Simulation summary

Compound & Symmetry & Case & Method & Remark & Surface energy γ [J/m^2] \\
\hline
Be4BPS4 & R3m & (11-23) surface & r²SCAN & may be polar & 0.96 \\
Cu₃BSe₃ (110) surface & Pnma & - & r2SCAN+rVV10 & - & 0.40 \\